First-principles data

## Ru(dmpd)2 adsorbed on Ru(0001) precovered with 1.3 dmpd per nm², 1.59 nm² cell, dmpd: 2,4-dimethylpentadienyl
rev-vdW-DF2 results
remark: this method missed its lab check on clean surfaces
adsorption energy, with more negative values meaning stronger binding: -0.99 eV
ΔΔE_ads vs. clean surface (positive = weaker binding): 0.46 eV

## Rh(acac)(CO)2 adsorbed on Rh(211) precovered with 1.7 acac per nm², 1.78 nm² cell, acac: acetylacetonate
r2SCAN+rVV10//rev-vdW-DF2 results
remark: the same calculation in rev-vdW-DF2 missed its lab check on clean surfaces; the slab's lower magnetic state isn't used
adsorption energy, with more negative values meaning stronger binding: -3.62 eV

## adsorbed (CH3)2NNH2 on Mo(110) with preadsorbed CO at 10.7 per nm², 1.12 nm² cell
rev-vdW-DF2 results
remark: this method missed its lab check on clean surfaces
adsorption energy, with more negative values meaning stronger binding: -1.05 eV
ΔΔE_ads vs. clean surface (positive = weaker binding): 0.72 eV

## chd adsorbed on Ir(111) precovered with 1.9 (MeCp) per nm², 1.61 nm² cell, chd: 1,3-cyclohexadiene
rev-vdW-DF2 results
remark: this method missed its lab check on clean surfaces
adsorption energy, with more negative values meaning stronger binding: -2.17 eV